First-principles data

Crystal	Space group	System	Functional	Remark	Result
amorphous ZrO2 on an amorphous SiO2 substrate	-	Zr atom (bonded to 6 O at 1.95 to 2.21 Å; 0.1 Å into the amorphous ZrO2 from the interface) in a stack	PBEsol ΔSCF on HSE06 geometries	atoms' shifts narrowly missed their lab check; one small model of the interface	core-level Zr 3d binding-energy shift (relative to the mean line inside the amorphous ZrO2) 0.06 eV; initial-state part of the Zr 3d shift (relative to the mean line inside the amorphous ZrO2) -0.28 eV; final-state (screening) part of the Zr 3d shift (relative to the mean line inside the amorphous ZrO2) 0.34 eV
hafnium zirconium oxide HfZrO4	Pc	Y_Hf-Va_O, polar orthorhombic phase, Hf and Zr in alternate (001) planes, charge +1, on the O site with 2 Hf at 2.04 to 2.13 Å and 1 Zr at 2.17 Å, atom: Zr with 6 O at 2.01 to 2.18 Å, 2.4 Å from the defect	r2SCAN ΔSCF	such values missed their lab check, which had only other elements	core-level Zr 3d binding-energy shift (relative to the perfect crystal) 0.16 eV; initial-state part of the Zr 3d shift (relative to the perfect crystal) 0.17 eV; final-state (screening) part of the Zr 3d shift (relative to the perfect crystal) -0.01 eV
monoclinic ZrO2	-	Y_Zr, charge -1, atom: Zr with 7 O at 2.00 to 2.28 Å, 4.0 Å from the defect	PBEsol ΔSCF on r2SCAN geometries	such values missed their lab check, which had only other elements	core-level Zr 3d binding-energy shift (relative to the perfect crystal) -0.26 eV
orthorhombic Hf0.5Zr0.5O2(100)/amorphous SiO2 stack	-	Zr atom (bonded to 6 O at 2.03 to 2.29 Å and 1 H at 2.15 Å; bonded to the added H; 1.1 Å into the orthorhombic Hf0.5Zr0.5O2 from the interface) at interstitial H (charge -1; 0.4 Å into the amorphous SiO2 from the interface) in a stack	HSE06 ΔSCF	atoms' shifts narrowly missed their lab check; one small model of the interface; the alloy is an ordered stand-in	core-level Zr 3d binding-energy shift (relative to the same atom without the defect) -0.43 eV
amorphous ZrO2 on an amorphous Al2O3 substrate	-	Zr atom (bonded to 6 O at 1.97 to 2.25 Å; 6.0 Å into the amorphous ZrO2 from the interface) in a stack	PBEsol ΔSCF on HSE06 geometries	atoms' shifts narrowly missed their lab check; one small model of the interface	core-level Zr 3d binding-energy shift (relative to the mean line inside the amorphous ZrO2) -0.14 eV; initial-state part of the Zr 3d shift (relative to the mean line inside the amorphous ZrO2) -0.16 eV; final-state (screening) part of the Zr 3d shift (relative to the mean line inside the amorphous ZrO2) 0.02 eV
(010)-oriented monoclinic ZrO2 between two (001)-oriented TiN electrodes with O added at an areal density of 5.5 nm⁻²	-	Zr atom (bonded to 8 O at 2.00 to 2.63 Å; bonded to the added O; 3.4 Å into the monoclinic ZrO2(010) from the electrode's outer plane) at interstitial O (1.8 Å into the monoclinic ZrO2(010) from the electrode's outer plane) in a stack	PBEsol ΔSCF on r2SCAN geometries	atoms' shifts narrowly missed their lab check; one small model of the interface; includes a wider rearrangement of the stack; the shift's zero is unsure by a few tenths of an eV	core-level Zr 3d binding-energy shift (relative to the mean line 3 to 5.5 Å from the metal in the monoclinic ZrO2(010) without the defect) -0.10 eV; initial-state part of the Zr 3d shift (relative to the mean line 3 to 5.5 Å from the metal in the monoclinic ZrO2(010) without the defect) -0.11 eV; final-state (screening) part of the Zr 3d shift (relative to the mean line 3 to 5.5 Å from the metal in the monoclinic ZrO2(010) without the defect) 0.01 eV
α-quartz SiO2	P3221	P on Si's site next to Zr on Si's site, charge +1, atom: Zr with 4 O at 1.91 to 2.03 Å, part of the defect	r2SCAN ΔSCF	such values missed their lab check, which had only other elements	core-level Zr 3d binding-energy shift (relative to Zr on Si's site at charge 0) 1.24 eV; initial-state part of the Zr 3d shift (relative to Zr on Si's site at charge 0) 1.26 eV; final-state (screening) part of the Zr 3d shift (relative to Zr on Si's site at charge 0) -0.02 eV